{"compound": "TcPt3O6", "space_group": "Cmmm", "method": "r2SCAN", "E_form [eV/atom]": -0.64}